Relaxed structures from a DFT study of N on Te's site at the Te core of the 30° Shockley partial in CdTe (F-43m)

They can include metastable forms and reference structures, such as a clean host or a free molecule. Learned potentials proposed many of the starting structures, and made any amorphous part.

The defect in the dipole's cell (Cd288NTe287, net moment 1 μB), relaxed in r2SCAN:
576
Lattice="24.8616 -22.7179 1.0841 23.4425 22.7179 -1.3517 0 0 18.5481" pbc="T T T"
Cd 33.193 11.889 -0.66
Cd 17.095 11.748 -0.556
Te 17.132 14.613 -0.552
Te 27.885 7.08 -0.457
Cd 22.444 7.949 -0.452
Cd 30.541 8.062 -0.529
Te 22.469 10.804 -0.49
Te 30.533 10.889 -0.548
Cd 25.143 11.776 -0.488
Te 25.181 14.62 -0.461
Cd 19.825 15.547 -0.472
Cd 27.859 15.598 -0.501
Cd 27.943 4.247 -0.363
Te 19.893 18.4 -0.389
Te 27.921 18.433 -0.417
Cd 22.591 19.365 -0.37
Te 30.871 -0.516 -0.135
Cd 25.489 0.454 -0.145
Cd 33.481 0.509 -0.138
Cd 16.987 0.2 0.011
Te 20.341 -4.256 0.138
Cd 31.103 -3.356 0.105
Cd 22.999 -3.329 0.063
Te 36.627 -4.214 0.201
Te 17.767 -8.034 0.343
Cd 36.605 -7.102 0.32
Cd 15.081 -2.949 0.493
N 15.115 -0.777 0.504
Cd 12.459 -7.036 0.635
Cd 39.338 -3.393 0.608
Te 9.776 -8.013 0.745
Te 12.497 -4.233 0.744
Cd 7.164 -3.301 0.86
Te 7.289 -0.466 0.948
Te 39.6 -0.512 0.915
Te 47.606 -0.506 0.853
Cd 44.958 0.461 0.919
Cd 4.646 0.492 1.067
Te 4.893 3.324 1.32
Cd 7.617 4.237 1.334
Cd 39.956 4.372 1.326
Cd 13.397 0.159 1.448
Te 7.664 7.092 1.433
Te 39.931 7.173 1.411
Te 13.109 3.096 1.523
Cd 37.236 0.751 1.561
Te 37.254 3.506 1.636
Cd 10.38 7.97 1.552
Cd 34.535 8.123 1.63
Te 34.532 10.932 1.648
Cd 13.074 11.777 1.637
Te 15.754 6.992 1.723
Cd 15.756 4.12 1.776
Te 31.897 7.107 1.785
Cd 18.432 7.941 1.811
Te 18.444 10.804 1.766
Te 26.503 10.849 1.828
Cd 21.124 11.754 1.824
Cd 29.173 11.82 1.774
Te 21.162 14.607 1.845
Te 29.19 14.649 1.81
Te 21.232 3.27 1.921
Cd 31.928 4.287 1.866
Te 23.845 7.056 1.869
Cd 26.513 8.012 1.857
Cd 23.846 15.569 1.859
Te 23.911 18.413 1.942
Cd 26.599 19.393 1.906
Te 29.303 3.284 1.962
Cd 23.896 4.215 1.959
Cd 21.428 0.437 2.146
Te 18.791 -0.513 2.197
Te 26.858 -0.5 2.182
Te 34.87 -0.508 2.193
Cd 29.506 0.458 2.167
Cd 24.412 -18.453 2.441
Te 24.378 -4.265 2.385
Te 32.499 -4.272 2.439
Cd 27.045 -3.333 2.371
Te 21.724 -19.427 2.516
Te 24.477 -15.616 2.53
Cd 27.165 -14.666 2.497
Te 27.181 -11.822 2.525
Cd 29.868 -10.893 2.537
Te 29.855 -8.042 2.495
Cd 24.454 -7.098 2.488
Cd 32.543 -7.136 2.547
Cd 35.189 -3.378 2.484
Cd 18.998 -3.317 2.482
Cd 19.178 -14.618 2.625
Te 35.25 -11.877 2.617
Cd 21.824 -10.862 2.572
Te 21.783 -8.036 2.55
Te 16.378 -4.318 2.645
Te 19.145 -11.802 2.668
Te 37.951 -8.063 2.653
Cd 16.432 -7.117 2.678
Cd 40.65 -7.167 2.848
Cd 13.772 -10.862 2.855
Te 13.763 -8.055 2.929
Te 40.707 -4.297 2.925
Cd 43.424 -3.376 3.016
Cd 8.421 -7.089 3.069
Cd 11.132 -3.276 3.059
Te 8.455 -4.272 3.165
Te 11.228 -0.469 3.239
Te 43.604 -0.524 3.228
Cd 40.991 0.506 3.241
Cd 8.606 0.494 3.274
Te 3.299 -0.481 3.38
Cd 0.647 0.47 3.446
Te 41.189 3.311 3.629
Te 8.955 3.313 3.657
Cd 38.591 8.11 3.745
Cd 11.736 4.093 3.808
Te 11.713 6.982 3.866
Te 35.903 7.204 3.938
Cd 35.856 4.41 3.969
Cd 14.396 7.927 4.035
Te 14.41 10.806 3.965
Cd 33.181 11.861 3.978
Te 17.201 3.228 4.128
Te 19.811 7.046 4.145
Cd 30.536 8.05 4.107
Te 22.48 10.834 4.147
Te 30.52 10.875 4.088
Cd 17.094 11.743 4.08
Cd 25.156 11.79 4.149
Te 17.131 14.608 4.084
Cd 27.858 15.602 4.134
Te 33.284 3.313 4.192
Cd 19.854 4.193 4.234
Te 27.88 7.075 4.176
Cd 22.485 7.988 4.187
Te 25.18 14.631 4.175
Cd 19.824 15.544 4.164
Te 19.891 18.398 4.248
Te 27.905 18.435 4.218
Te 14.903 -0.589 4.273
Te 25.287 3.286 4.287
Cd 27.94 4.243 4.271
Cd 22.588 19.365 4.267
Te 22.835 -0.491 4.476
Te 30.869 -0.514 4.501
Cd 25.487 0.455 4.483
Cd 33.48 0.508 4.499
Cd 17.486 0.39 4.566
Cd 28.423 -18.452 4.727
Te 28.42 -4.268 4.702
Cd 31.098 -3.354 4.741
Cd 23.022 -3.317 4.702
Te 25.723 -19.412 4.754
Cd 20.434 -18.44 4.842
Te 28.495 -15.608 4.813
Cd 31.197 -14.684 4.838
Cd 25.834 -10.879 4.842
Te 25.808 -8.04 4.811
Cd 28.486 -7.112 4.806
Te 20.373 -4.273 4.787
Te 36.626 -4.217 4.839
Te 20.472 -15.612 4.936
Cd 23.156 -14.655 4.854
Te 23.154 -11.821 4.889
Te 31.218 -11.828 4.857
Cd 33.919 -10.927 4.935
Te 33.92 -8.055 4.874
Cd 20.435 -7.095 4.876
Cd 17.807 -10.87 5.004
Te 17.775 -8.057 5
Cd 36.603 -7.105 4.955
Cd 15.068 -3.289 4.976
Te 15.125 -11.799 5.162
Cd 39.338 -3.393 5.245
Cd 12.424 -7.092 5.259
Te 9.743 -8.044 5.38
Te 12.419 -4.293 5.356
Cd 7.147 -3.302 5.49
Te 47.604 -0.506 5.491
Te 7.262 -0.469 5.592
Te 39.602 -0.513 5.556
Cd 44.957 0.463 5.557
Cd 12.618 0.261 5.724
Cd 4.627 0.492 5.716
Te 4.893 3.325 5.956
Cd 7.622 4.24 5.984
Cd 39.956 4.369 5.965
Te 13.062 3.141 6.142
Te 7.669 7.094 6.074
Te 39.931 7.17 6.051
Cd 37.236 0.748 6.204
Cd 10.399 7.93 6.2
Te 37.253 3.504 6.276
Cd 34.536 8.122 6.267
Te 34.535 10.93 6.286
Cd 13.071 11.778 6.269
Cd 15.761 4.065 6.416
Te 15.746 6.962 6.362
Te 31.898 7.107 6.422
Te 18.44 10.805 6.405
Cd 29.176 11.823 6.412
Te 29.186 14.651 6.447
Cd 31.928 4.286 6.503
Te 23.861 7.069 6.509
Cd 18.414 7.94 6.453
Cd 26.528 8.02 6.497
Te 26.507 10.855 6.466
Cd 21.121 11.756 6.463
Te 21.16 14.609 6.483
Cd 23.844 15.57 6.498
Cd 26.595 19.392 6.548
Te 21.267 3.288 6.567
Te 29.302 3.285 6.598
Cd 23.928 4.229 6.602
Te 23.907 18.414 6.581
Te 26.855 -0.496 6.817
Te 34.866 -0.508 6.832
Cd 21.508 0.458 6.797
Cd 29.504 0.459 6.804
Te 18.874 -0.493 6.885
Te 24.382 -4.261 7.03
Cd 27.048 -3.329 7.013
Cd 24.406 -18.45 7.077
Cd 27.161 -14.662 7.132
Te 29.851 -8.039 7.131
Cd 24.455 -7.095 7.128
Te 32.495 -4.268 7.075
Cd 35.187 -3.378 7.12
Cd 18.999 -3.317 7.089
Te 21.719 -19.424 7.154
Te 24.473 -15.613 7.167
Te 27.176 -11.819 7.162
Cd 21.826 -10.862 7.216
Cd 29.864 -10.89 7.169
Te 21.785 -8.036 7.198
Cd 32.539 -7.131 7.178
Cd 19.18 -14.626 7.268
Te 35.257 -11.904 7.254
Te 19.149 -11.809 7.319
Te 37.952 -8.063 7.288
Cd 16.427 -7.096 7.317
Te 16.369 -4.294 7.291
Cd 13.775 -10.856 7.492
Cd 40.652 -7.168 7.484
Te 13.76 -8.048 7.563
Te 40.71 -4.297 7.562
Cd 8.415 -7.084 7.706
Cd 43.427 -3.375 7.654
Cd 11.102 -3.224 7.656
Te 8.442 -4.269 7.797
Te 43.611 -0.524 7.87
Cd 8.687 0.421 7.89
Cd 40.998 0.507 7.881
Te 3.29 -0.483 8.029
Te 11.287 -0.481 8.049
Cd 0.64 0.471 8.087
Te 8.944 3.275 8.298
Te 41.191 3.313 8.269
Cd 38.59 8.113 8.382
Cd 11.719 4.017 8.47
Te 11.719 6.937 8.523
Cd 35.854 4.41 8.607
Te 35.903 7.205 8.577
Te 14.409 10.81 8.598
Cd 33.184 11.866 8.613
Cd 14.387 7.932 8.657
Cd 30.543 8.054 8.746
Te 30.524 10.879 8.725
Cd 17.093 11.75 8.716
Te 17.133 14.615 8.722
Te 17.206 3.224 8.777
Te 33.281 3.314 8.831
Te 19.816 7.05 8.777
Te 27.888 7.08 8.818
Cd 22.49 7.993 8.821
Te 22.484 10.84 8.784
Cd 25.16 11.795 8.786
Te 25.183 14.635 8.813
Cd 19.827 15.549 8.803
Cd 27.86 15.607 8.772
Te 14.883 -0.571 8.944
Te 25.301 3.29 8.933
Cd 19.856 4.197 8.864
Cd 27.951 4.249 8.912
Te 19.897 18.403 8.888
Te 27.911 18.441 8.858
Cd 22.596 19.368 8.911
Te 22.861 -0.485 9.141
Te 30.86 -0.513 9.143
Cd 25.511 0.46 9.134
Cd 33.473 0.508 9.137
Cd 17.46 0.372 9.221
Te 28.418 -4.266 9.345
Cd 23.016 -3.315 9.342
Te 25.719 -19.412 9.388
Cd 28.417 -18.451 9.356
Te 28.493 -15.606 9.446
Cd 28.485 -7.112 9.445
Te 20.36 -4.257 9.421
Cd 31.097 -3.353 9.38
Cd 20.436 -18.435 9.485
Cd 23.158 -14.653 9.495
Cd 31.19 -14.672 9.467
Te 23.155 -11.819 9.534
Te 31.217 -11.819 9.488
Cd 25.836 -10.876 9.484
Te 25.805 -8.036 9.454
Te 33.92 -8.045 9.503
Cd 20.43 -7.081 9.517
Te 36.627 -4.215 9.474
Te 20.473 -15.607 9.584
Cd 17.806 -10.859 9.645
Cd 33.918 -10.914 9.551
Te 17.769 -8.044 9.641
Cd 36.606 -7.103 9.591
Cd 15.053 -3.253 9.639
Te 15.125 -11.795 9.799
Cd 12.424 -7.074 9.893
Cd 39.339 -3.393 9.881
Te 9.746 -8.038 10.014
Te 12.404 -4.277 9.969
Cd 7.149 -3.285 10.127
Te 47.621 -0.504 10.146
Te 7.272 -0.452 10.235
Te 39.599 -0.512 10.19
Cd 44.97 0.459 10.199
Cd 4.631 0.49 10.356
Te 4.882 3.326 10.589
Cd 7.6 4.254 10.589
Cd 39.957 4.376 10.603
Te 7.661 7.106 10.701
Te 39.932 7.178 10.689
Cd 37.235 0.753 10.837
Cd 10.378 7.98 10.792
Te 13.125 3.181 10.851
Te 37.255 3.509 10.913
Cd 34.537 8.125 10.906
Te 34.535 10.934 10.924
Cd 13.077 11.781 10.906
Cd 15.786 4.165 11.041
Te 15.768 7.032 10.996
Te 18.452 10.831 11.043
Cd 29.18 11.828 11.049
Cd 31.928 4.287 11.144
Te 23.861 7.073 11.147
Te 31.899 7.108 11.063
Cd 18.447 7.971 11.087
Cd 26.529 8.024 11.135
Te 26.511 10.86 11.104
Cd 21.134 11.771 11.102
Te 21.171 14.622 11.122
Te 29.192 14.658 11.083
Cd 23.857 15.579 11.138
Cd 13.598 0.314 11.221
Te 21.265 3.294 11.205
Te 29.302 3.286 11.242
Cd 23.927 4.234 11.24
Te 23.925 18.423 11.223
Cd 26.616 19.401 11.194
Te 18.879 -0.488 11.54
Te 26.846 -0.493 11.48
Te 34.868 -0.506 11.466
Cd 21.516 0.466 11.454
Cd 29.498 0.459 11.45
Cd 24.414 -18.454 11.718
Te 24.372 -4.254 11.675
Te 32.498 -4.271 11.711
Cd 19.011 -3.31 11.744
Cd 27.042 -3.327 11.653
Te 21.726 -19.428 11.791
Te 24.481 -15.617 11.805
Cd 27.169 -14.666 11.772
Te 27.184 -11.823 11.798
Cd 29.871 -10.893 11.808
Te 21.775 -8.024 11.842
Te 29.856 -8.042 11.766
Cd 24.448 -7.09 11.77
Cd 32.544 -7.135 11.815
Cd 35.188 -3.377 11.756
Cd 19.175 -14.602 11.91
Te 35.252 -11.868 11.88
Cd 21.82 -10.852 11.855
Te 37.954 -8.059 11.925
Te 16.375 -4.289 11.928
Te 19.139 -11.783 11.971
Cd 16.429 -7.099 11.969
Cd 13.774 -10.853 12.128
Cd 40.653 -7.165 12.123
Te 13.759 -8.044 12.194
Te 40.71 -4.296 12.199
Cd 8.421 -7.077 12.339
Cd 43.427 -3.375 12.292
Cd 11.133 -3.28 12.315
Te 8.451 -4.257 12.431
Te 43.606 -0.524 12.502
Cd 40.994 0.508 12.513
Te 11.202 -0.468 12.586
Cd 8.585 0.533 12.551
Te 3.338 -0.476 12.699
Cd 0.679 0.466 12.739
Te 8.949 3.346 12.917
Te 41.192 3.313 12.903
Cd 38.594 8.126 13.02
Cd 11.708 4.199 13.074
Te 11.703 7.061 13.141
Cd 35.857 4.419 13.244
Te 35.907 7.214 13.216
Te 14.415 10.826 13.241
Cd 14.405 7.95 13.309
Cd 33.183 11.87 13.252
Te 17.208 3.277 13.409
Te 19.819 7.066 13.42
Cd 30.537 8.055 13.384
Te 22.489 10.846 13.423
Te 30.523 10.881 13.364
Cd 17.101 11.754 13.36
Cd 25.166 11.802 13.425
Te 17.136 14.618 13.361
Cd 19.829 15.549 13.442
Cd 27.877 15.617 13.414
Te 33.286 3.318 13.468
Cd 19.872 4.218 13.506
Te 27.882 7.078 13.457
Cd 22.495 8 13.462
Te 25.197 14.642 13.453
Te 19.897 18.402 13.525
Te 27.944 18.452 13.5
Cd 22.596 19.365 13.546
Te 25.286 3.287 13.576
Cd 27.939 4.244 13.553
Te 14.933 -0.508 13.734
Te 22.808 -0.478 13.827
Te 30.87 -0.513 13.778
Cd 25.468 0.456 13.789
Cd 33.481 0.512 13.773
Cd 17.551 0.47 13.868
Te 25.73 -19.413 14.029
Cd 28.428 -18.455 14.004
Te 28.423 -4.269 13.978
Cd 31.101 -3.354 14.015
Cd 23.008 -3.307 13.989
Cd 20.438 -18.439 14.116
Te 28.501 -15.609 14.088
Cd 23.16 -14.654 14.127
Cd 31.201 -14.681 14.114
Te 31.221 -11.826 14.13
Cd 25.84 -10.88 14.116
Te 25.812 -8.04 14.083
Te 33.921 -8.05 14.144
Cd 28.49 -7.113 14.079
Te 20.349 -4.248 14.08
Te 36.627 -4.214 14.11
Te 20.477 -15.611 14.21
Te 23.159 -11.821 14.163
Cd 33.92 -10.921 14.2
Cd 20.419 -7.074 14.163
Cd 36.605 -7.103 14.227
Cd 15.041 -3.279 14.243
Cd 17.795 -10.81 14.297
Te 17.743 -7.99 14.324
Te 15.126 -11.78 14.438
Cd 12.425 -7.088 14.527
Cd 39.339 -3.392 14.518
Te 12.407 -4.281 14.624
Te 9.745 -8.033 14.65
Cd 7.188 -3.273 14.775
Te 39.6 -0.511 14.825
Te 47.608 -0.506 14.769
Cd 44.96 0.462 14.83
Te 7.386 -0.442 14.952
Cd 12.547 0.367 15.015
Cd 4.72 0.479 15.027
Te 4.904 3.322 15.233
Cd 39.958 4.374 15.237
Cd 7.625 4.239 15.259
Te 39.933 7.175 15.322
Te 13.017 3.213 15.402
Te 7.668 7.095 15.354
Cd 37.237 0.753 15.471
Te 37.255 3.508 15.548
Cd 10.383 7.97 15.481
Cd 34.539 8.136 15.543
Cd 13.073 11.787 15.547
Te 15.74 6.966 15.638
Te 34.542 10.947 15.561
Cd 15.737 4.073 15.7
Te 31.902 7.114 15.699
Cd 18.413 7.932 15.735
Te 18.442 10.799 15.683
Te 26.51 10.856 15.742
Cd 21.122 11.752 15.741
Cd 29.18 11.831 15.689
Te 29.207 14.663 15.725
Cd 31.929 4.292 15.779
Te 23.85 7.059 15.787
Cd 26.518 8.018 15.774
Te 21.164 14.606 15.76
Cd 23.849 15.569 15.774
Cd 26.608 19.389 15.823
Te 21.234 3.277 15.851
Te 29.304 3.287 15.876
Cd 23.902 4.217 15.885
Te 23.918 18.413 15.856
Te 26.86 -0.499 16.101
Te 34.871 -0.507 16.103
Cd 21.389 0.444 16.134
Cd 29.508 0.46 16.081
Te 24.381 -4.264 16.303
Te 32.499 -4.27 16.347
Cd 27.048 -3.333 16.288
Te 18.718 -0.46 16.282
Te 21.725 -19.426 16.426
Cd 24.414 -18.453 16.352
Te 24.479 -15.616 16.439
Cd 27.167 -14.665 16.407
Te 27.183 -11.822 16.434
Cd 29.87 -10.892 16.444
Te 29.857 -8.042 16.403
Cd 24.457 -7.098 16.4
Cd 35.19 -3.377 16.393
Cd 18.96 -3.283 16.371
Cd 19.18 -14.619 16.536
Te 35.252 -11.874 16.532
Cd 21.829 -10.859 16.487
Te 21.786 -8.033 16.467
Cd 32.544 -7.133 16.452
Te 19.151 -11.801 16.583
Te 37.952 -8.055 16.563
Cd 16.39 -6.961 16.64
Te 16.29 -4.141 16.649
Cd 13.781 -10.832 16.769
Te 13.759 -8.02 16.84
Cd 40.652 -7.164 16.76
Te 40.708 -4.294 16.836
Cd 43.425 -3.374 16.927
Cd 8.439 -7.067 16.988
Cd 11.178 -3.253 16.994
Te 8.494 -4.245 17.079
Te 43.605 -0.523 17.138
Cd 40.993 0.508 17.15
Te 3.302 -0.486 17.297
Cd 8.855 0.433 17.277
Te 11.509 -0.491 17.442
Cd 0.65 0.473 17.358
Te 41.191 3.312 17.539
Te 8.971 3.289 17.574
Cd 38.592 8.117 17.653
Cd 11.728 4.092 17.766
Te 11.715 6.984 17.8
Te 35.904 7.209 17.849
Cd 35.856 4.414 17.879
Cd 14.395 7.939 17.939
Te 14.41 10.815 17.875
Te 17.091 3.087 18.048
Te 33.285 3.315 18.103
Cd 19.752 4.094 18.142
Te 19.775 6.97 18.053
Te 25.291 3.285 18.207
Te 22.84 -0.499 18.413
Cd 28.428 -18.454 18.635
Te 28.425 -4.272 18.614
Te 25.728 -19.411 18.665
Te 28.495 -15.609 18.723
Te 25.812 -8.042 18.721
Cd 28.49 -7.116 18.717
Cd 20.437 -18.44 18.754
Te 20.476 -15.612 18.846
Cd 23.16 -14.657 18.764
Cd 31.192 -14.676 18.75
Te 23.16 -11.824 18.8
Te 31.217 -11.822 18.768
Cd 25.84 -10.88 18.754
Cd 33.914 -10.911 18.84
Te 33.919 -8.043 18.783
Cd 20.431 -7.075 18.785
Cd 17.803 -10.85 18.903
Te 15.125 -11.791 19.07
